Computed values

Mg3Sc6O (R-3m), neutral antisite scandium on the magnesium sublattice, cell size N_atoms = 40 | r²SCAN | D(E) averaged from about 0.4 eV below to about 0.4 eV above EF 1.244 states/eV per atom
Fe2Si (diiron silicide) (P-3m1), iridium replacing iron (next to 2 Fe and 6 Si), 1 out of 24 | GGA-PBEsol | D(E) averaged from about 0.4 eV below to about 0.4 eV above EF 0.656 states/eV per atom | spin polarisation of the electronic states near the Fermi level 21.40 % | total spin moment per cell 25.02 μB | highest spin magnetic moment among all atomic sites 2.593 μB
Ti2V3Cu (R-3m) | HSE | D(E) averaged from about 0.4 eV below to about 0.4 eV above EF 0.811 states/eV per atom
SnGe9 (I-4m2), bismuth replacing tin, 1 out of 5 | GGA-PBEsol | D(E) averaged from about 0.4 eV below to about 0.4 eV above EF 0.154 states/eV per atom
ζ′-Au5Sn | LDA | D(E) averaged from about 0.4 eV below to about 0.4 eV above EF 0.273 states/eV per atom
W2V2S7Se (Cm), neutral W vacancy (next to 5 S and 1 Se), 24-atom cell | HSE06+D3(BJ) | D(E) averaged from about 0.4 eV below to about 0.4 eV above EF 0.127 states/eV per atom | spin polarisation of the electronic states near the Fermi level 6.56 % | total spin moment per cell 4.055 μB | highest spin magnetic moment among all atomic sites 1.105 μB
Ti2W (P-3m1), Nb substituting for Ti, 1 in 36 | r2SCAN+SOC | D(E) averaged from about 0.4 eV below to about 0.4 eV above EF 1.300 states/eV per atom
Au2In3 (P-3m1), Ag substituting for Au, 16.7% Ag | r2SCAN+SOC | D(E) averaged from about 0.4 eV below to about 0.4 eV above EF 0.342 states/eV per atom
Au3Sn (Cmcm) | SG4 | D(E) averaged from about 0.4 eV below to about 0.4 eV above EF 0.398 states/eV per atom
MgLa2Ni3Sb4 (P-4m2) | HSE12s | D(E) averaged from about 0.4 eV below to about 0.4 eV above EF 0.271 states/eV per atom
SrAuSi (P3m1), neutral vacant gold site, cell size N_atoms = 54 | HSE03 | D(E) averaged from about 0.4 eV below to about 0.4 eV above EF 0.488 states/eV per atom
Ti7Al6 (R-3m), neutral Ti-on-Al antisite, 52-atom cell | HSE | D(E) averaged from about 0.4 eV below to about 0.4 eV above EF 0.542 states/eV per atom
Co2HfSi2 (I4/mmm), iridium replacing hafnium, 1 out of 5 | LDA | D(E) averaged from about 0.4 eV below to about 0.4 eV above EF 0.585 states/eV per atom
Ir3Si (I4/mcm), rhodium replacing iridium (13-fold site), doped with 16.7% rhodium | HISS | D(E) averaged from about 0.4 eV below to about 0.4 eV above EF 0.370 states/eV per atom
Mg6IrZn (I4/mmm) | r2SCAN+rVV10+SOC | D(E) averaged from about 0.4 eV below to about 0.4 eV above EF 0.296 states/eV per atom
IrPt2Al3 (I4/mmm), neutral vacant aluminum site (next to 4 Al, 4 Ir and 4 Pt), cell size N_atoms = 24 | GGA-PBEsol (remark: doubtful) | D(E) averaged from about 0.4 eV below to about 0.4 eV above EF 0.232 states/eV per atom